Simulation summary

| Formula | System | Functional | Remark | Thermochemical threshold energy at 0 K [eV] |
|---|---|---|---|---|
| gas-phase dissociative ionization e⁻ + ScMe2 → ScMe + CH3⁺ + 2 e⁻ | - | PBE0-D3(BJ)//ωB97X-D3(BJ) | not checked against measurements | 12.63 |
| gas-phase ion-pair formation e⁻ + GaMe2(OtBu) → GaMe2⁺ + OtBu⁻ + e⁻ | - | ωB97M-V//ωB97X-D3(BJ) | not checked against measurements | 8.22 |
| gas-phase dissociative electron attachment e⁻ + NEt → CH3CHN⁻ + H | parent molecule: ethylnitrene | r2SCAN-D4//ωB97X-D3(BJ) | not checked against measurements | 0.81 |
| gas-phase dissociative electron attachment e⁻ + Ru(dmbd)(CO)3 → Ru(CO)3⁻ + dmbd | dmbd: 2,3-dimethylbutadiene | ωB97M-V//ωB97X-D3(BJ) | not checked against measurements | 1.29 |
| the gas-phase dissociative ionization e⁻ + SiH3F → SiH3⁺ + F + 2 e⁻ | - | B2GP-PLYP-D3(BJ)//ωB97X-D3(BJ) | not checked against measurements | 14.41 |
| dissociative ionization of gaseous YBr$_2$(NH$_2$) by electron impact to give YBr$_2$ + NH$_2$⁺ + 2 e⁻ | - | CCSD(T)//ωB97X-D3(BJ) | not checked against measurements | 15.50 |
| gas-phase dissociative ionization e⁻ + MgMe2 → MgMe⁺ + CH3 + 2 e⁻ | - | B2GP-PLYP-D3(BJ)//ωB97X-D3(BJ) | not checked against measurements | 9.23 |
| gas-phase AlCl⁺ production via e⁻ + AlCl(AsH$_3$) → AlCl⁺ + AsH$_3$ + 2e⁻ | - | ωB97M-V//ωB97X-D3(BJ) | not checked against measurements | 9.35 |
| gas-phase ion-pair formation e⁻ + AlHPh → AlPh⁺ + H⁻ + e⁻ | - | CCSD(T)//ωB97X-D3(BJ) | not checked against measurements | 8.91 |
| gas-phase dissociative electron attachment e⁻ + AlMe2(dmp) → AlMe2⁻ + dmp | dmp: 3-dimethylaminopropyl | ωB97M-V//ωB97X-D3(BJ) | not checked against measurements | 3.56 |
| gas-phase dissociative electron attachment e⁻ + BaMe2 → BaMe⁻ + CH3 | - | B2GP-PLYP-D3(BJ)//ωB97X-D3(BJ) | not checked against measurements | 1.17 |
| electron-impact cracking of TeOF$_4$ gas to TeOF$_3$⁺ + F + 2e⁻ | - | ωB97M-V//ωB97X-D3(BJ) | not checked against measurements; unsure, as CCSD(T) disagrees; a ground state's spin is unsure | 14.02 |
| gas-phase ion-pair formation e⁻ + Si(SiMe3)F2 → SiF2⁻ + SiMe3⁺ + e⁻ | - | ωB97M-V//ωB97X-D3(BJ) | not checked against measurements | 7.12 |
| gas-phase electron-impact dissociative ionization e + MnH(CO)4 → Mn(CO)4⁺ + H + 2e | - | ωB97M-V//ωB97X-D3(BJ) | not checked against measurements; a ground state's spin is unsure | 9.35 |
| gas-phase dissociative electron attachment e⁻ + V(OMe)4 → V(OMe)3 + OCH3⁻ | - | B2GP-PLYP-D3(BJ)//ωB97X-D3(BJ) | not checked against measurements | 2.22 |
| gas-phase dissociative electron attachment e⁻ + SnMe3(CH2Ph) → SnMe2(CH2Ph) + CH3⁻ | - | B2GP-PLYP-D3(BJ)//ωB97X-D3(BJ) | not checked against measurements | 2.92 |
| the gas-phase dissociative ionization e⁻ + VO(OMe)3 → VO(OMe)2⁺ + OCH3 + 2 e⁻ | - | r2SCAN-D4//ωB97X-D3(BJ) | not checked against measurements | 11.58 |
| the gas-phase dissociative ionization e⁻ + Al(iPr) → Al + iPr⁺ + 2 e⁻ | - | B2GP-PLYP-D3(BJ)//ωB97X-D3(BJ) | not checked against measurements | 9.85 |
| gas-phase dissociative electron attachment e⁻ + SiHEt → SiH + C2H5⁻ | - | r2SCAN-D4//ωB97X-D3(BJ) | not checked against measurements | 3.17 |
| the gas-phase dissociative electron attachment e⁻ + InMe(dmp) → InMe⁻ + dmp | dmp: 3-dimethylaminopropyl | ωB97M-V//ωB97X-D3(BJ) | not checked against measurements | 1.44 |
| gas-phase dissociative electron attachment e⁻ + IrMeCl → IrCl + CH3⁻ | - | r2SCAN-D4//ωB97X-D3(BJ) | not checked against measurements; a ground state's spin is unsure | 2.76 |
| F-loss channel forming ZrH⁻ in DEA to gaseous ZrHF | - | CCSD(T)//ωB97X-D3(BJ) | not checked against measurements | 5.93 |
| Al⁻ formation from gaseous Al(OH) by electron attachment with loss of neutral OH | - | PBE0-D3(BJ)//ωB97X-D3(BJ) | not checked against measurements | 4.89 |
| the gas-phase dissociative electron attachment e⁻ + CoF2 → CoF⁻ + F | - | B2GP-PLYP-D3(BJ)//ωB97X-D3(BJ) | not checked against measurements | 3.94 |